SnPtSe$_4$ (#10), zirconium incorporated on the tin sublattice, 1 of 4 replaced; r2SCAN+rVV10; density of states within about 0.4 eV of the Fermi level 0.067 states/eV per atom
GaAlAs$_2$ (#8), neutral aluminum-on-gallium antisite defect (site 1 of 2), vs. pure elements, 32 atoms/cell; PET-OMAD-S (machine-learned potential); defect formation energy -0.25 eV
ZrO$_2$ (zirconia) (#29), (100) surface plane, 10.4 Å thick film; HSE06@PBE; electron affinity 3.09 eV [measured: ZrO2 (phase not stated): electron affinity = 2.5 eV]
face-centered cubic gold; PBEsol (remark: doubtful); bulk modulus 175 GPa [measured: bulk modulus = 166 GPa (approximate)]
InGaAlAs$_3$ (#44), (010) surface plane, 8.2 Å thick film; HSE06@PBE; computed smallest direct gap 1.869 eV
Sc$_2$Al (#194), (10-10) surface plane, 16.8 Å thick film; r2SCAN; mean distance to the nearest neighbour 2.887 Å; distance between the film's outermost nuclei 15.66 Å; shortest distance between two atoms 2.723 Å
GeSiO$_4$ (#5), (001) surface plane, 19.0 Å thick film; PBE; electron affinity 4.88 eV
GaAlB$_2$N$_4$ (#156), (11-20) surface plane, 4.3 Å thick film; HSE06@PBE; computed smallest direct gap 2.767 eV
Ca$_3$CdO$_4$ (#65), phosphorus incorporated on the oxygen sublattice (next to 5 Ca and 1 Cd), 1 of 16 replaced; r2SCAN; net spin moment of the cell 1 μB; largest spin moment on one atom 0.345 μB
InS (indium monosulfide) (#160), neutral indium vacancy defect (site 1 of 2), 28-atom supercell, S-rich conditions; PBE+D3(BJ); defect formation energy 1.64 eV
GeSi$_4$C$_5$ (#156), gallium incorporated on the silicon sublattice (site 2 of 4), 1 of 16 replaced; PBE (remark: doubtful); substitution energy 2.34 eV
GaAlPSb, (11-20) film, about 8 Å thick (on the ordered crystal's own axes), with Bi for the outermost Sb; r2SCAN; computed smallest direct gap 1.347 eV